Computed values

| formula | space group | case | method | remark | result |
|---|---|---|---|---|---|
| Mg₃Y₂O₆ | #160 | - | GAM | doubtful | hole effective mass (harmonic mean over directions) 2.664 m0 |
| KSrPdAg | Amm2 | - | PBEsol | - | bulk modulus 24 GPa |
| Mg2HgZn3Te6 | P3m1 | - | r2SCAN | - | lowest zone-center optical phonon frequency (negative if imaginary) 18.62 cm^-1 |
| Ba2InO3Br | P4/nmm | +2% biaxial strain in the (001) plane, other dimensions held | r²SCAN+D3(BJ) | - | ΔE vs. the undeformed cell 9.052 meV atom⁻¹; average in-plane stress (tensile positive) 3.455 GPa |
| Mo5W | P4/mmm | on the lattice of Ta5W | r2SCAN | - | ρλ along the c-axis 8.029 10⁻¹⁶ Ω m² |
| PdNi2Tl | P4/mmm | - | MACE-MPA-0 (machine-learned potential) | - | modulus of rigidity (Hill average) 46.77 GPa; modulus of elasticity (Hill average) 124.5 GPa; elastic constant C11 169.0 GPa; elastic constant C12 101.5 GPa; elastic constant C13 104.1 GPa; elastic constant C33 148.3 GPa |
| La₃YSe₆ | #156 | - | PBEsol | - | E_form -1.9 eV per atom |
| InGaAlP₃ | #44 | - | r2SCAN | - | E_form -0.5 eV per atom |
| WB2 | Pmmn | - | r2SCAN | - | electron-phonon coupling strength λ 0.214; electron MFP at room temperature 21.91 nm |
| Ge2S2SeTe | P3m1 | - | r²SCAN+rVV10 | - | lowest zone-center optical phonon frequency (negative if imaginary) 23.57 cm^-1 |
| Li₃Sc₃Ag₃Al₂Ga | #44 | +1% biaxial strain in the (001) plane | PBEsol | - | ΔE vs. the undeformed cell 1.137 meV atom⁻¹; average in-plane stress (tensile positive) 1.102 GPa |
| TiRhCuSi₂ | #119 | - | BEEF-vdW | - | density of states within about 0.2 eV of the Fermi energy 0.473 states/eV per atom |
| TiMoNiAl | #216 | - | LDA | - | density of states within about 0.2 eV of the Fermi energy 1.211 states/eV per atom; ⟨v_F⟩ 2.187 10⁵ m/s |
| CrCu2Pd | P4/mmm | - | HSE06 | - | volume per atom 14 Å^3/atom |
| Cs₂AuAs | #63 | +0.75% biaxial strain in the (001) plane | PBEsol | doubtful | static dielectric constant 14 |
| CsLiWO4 | I-4 | - | evGW0@PBEsol | - | theoretical band gap 6.9 eV |
| In₄PBi₃ | #215 | on the lattice of In4AsBi3 | HSE06 | - | theoretical band gap 0.0 eV |
| Zr₃Pd₂Zn | #99 | - | PBEsol | - | in-plane ρ_0 × λ (⊥ c) 11.05 10⁻¹⁶ Ω m²; ρλ along the c-axis 37.13 10⁻¹⁶ Ω m²; Poisson's ratio (Voigt–Reuss–Hill average) 0.356; polycrystalline longitudinal sound velocity 4.778 km s⁻¹; v_t (polycrystal) 2.261 km s⁻¹; Θ_D (elastic) 289.2 K |
| Hf₂TaIrO₈ | #35 | - | r2SCAN | doubtful | average electron effective mass 0.66 m0 |
| KAgO₂ | #15 | +1.5% biaxial strain in the (001) plane | DD-r²SCANH | - | theoretical band gap 4.0 eV |
| Mg₂LaAs₂ | #164 | - | HSE06 | - | volume per atom 24 Å^3/atom |
| MoNi | #51 | on the lattice of MoPt | PBEsol | - | density of states within about 0.2 eV of the Fermi energy 1.073 states/eV per atom; ⟨v_F⟩ 2.750 10⁵ m/s |
| TiHfCu2Ge4 | P4mm | on the lattice of TiTaCu2Ge4 | r2SCAN | - | electron-phonon resistivity at 300 K 25 μΩ·cm |
| Ga3AlNSb3 | Pm | - | optB88-vdW | doubtful: it includes the strain energy of another functional's geometry | E_form -0.1 eV per atom |